Calculated properties

IrNb3(201) slab (P4/mmm, #123)
functional: r2SCAN meta-GGA
surface energy: 2.54 J/m^2